{"compound": "polar orthorhombic HfO2", "space_group": "Pca2_1, #29", "system": "scandium substitutional on hafnium, charge +1, spin 1, about C1 symmetry, nucleus: O with 3 Hf at 2.03 to 2.23 Å, 2.57 Å from the atom with the most spin", "method": "PBEsol on HSE06 geometries", "remark": "a lower, rearranged state exists; the electron may be partly the host's own", "isotropic hyperfine parameter a for ¹⁷O [MHz]": -4.68, "¹⁷O anisotropic HFCC A_aniso (A∥ = A_iso + 2A_aniso) [MHz]": -9.97, "oxygen-17 quadrupole coupling constant (QCC) [MHz]": 1.91, "atomic spin population (Voronoi partitioning) [electrons]": 0.130}
{"compound": "monoclinic ZrO2", "system": "aluminum-hafnium pair (Al_{Zr}–Hf_{Zr}), charge 0, spin 1/2, about C1 symmetry, nucleus: O with 1 Al at 2.11 Å and 2 Zr at 2.32 to 2.33 Å, with the most spin", "method": "DD-PBE0 on HSE06 geometries", "remark": "a lower, rearranged state exists", "isotropic hyperfine parameter a for ¹⁷O [MHz]": -45.5, "¹⁷O anisotropic HFCC A_aniso (A∥ = A_iso + 2A_aniso) [MHz]": -127, "oxygen-17 quadrupole coupling constant (QCC) [MHz]": -14.4, "atomic spin population (Voronoi partitioning) [electrons]": 0.874}
{"compound": "sapphire (Al2O3)", "system": "lanthanum-oxygen pair (La_{Al}–O_{i}), charge -1, spin 1/2, about C1 symmetry, nucleus: O with 3 Al at 1.80 to 1.99 Å and 1 O at 1.87 Å, part of the defect, 1.87 Å from the atom with the most spin", "method": "HSE06", "remark": "this charge is never the stable one", "isotropic hyperfine parameter a for ¹⁷O [MHz]": -67.0, "¹⁷O anisotropic HFCC A_aniso (A∥ = A_iso + 2A_aniso) [MHz]": -77.9, "oxygen-17 quadrupole coupling constant (QCC) [MHz]": -4.71, "nuclear quadrupole coupling asymmetry η": 0.64, "atomic spin population (Voronoi partitioning) [electrons]": 0.440, "PAW-sphere s spin population of the atom [electrons]": 0.011}